crystal; space group; system; theory; remark; result
α-cristobalite SiO2(101) slab terminated by 4.9 single Si–OH groups per nm² of surface; -; "etch step (*O)Si(OH)3 + HCOOH(g) → *OH + Si(OCHO)(OH)3(g) (HCOOH breaking the last Si-O back bond; once the site has reacted with 2 H2O), cell area 1.63 nm²"; r²SCAN+rVV10; not checked against measurements; "reactant adsorption energy (negative if bound) -0.88 eV; overall reaction energy (isolated reactants to isolated products) 0.89 eV; reaction energy ΔE at the most favourable site found (isolated reactants to isolated products) 0.77 eV; reaction energy before product desorption (relative to isolated reactants) -0.35 eV; energy required to desorb the volatile reaction product 1.24 eV"
HfO2; P21/c; baddeleyite-type, a < b < c setting, β = 100°, uniaxial strain ⊥ (100), no lateral cell relaxation; r2SCAN; past the first instability in r2SCAN; lowest phonon frequency at 12% tensile strain (small-supercell wavevectors, translational modes excluded, negative if imaginary) 2.00 THz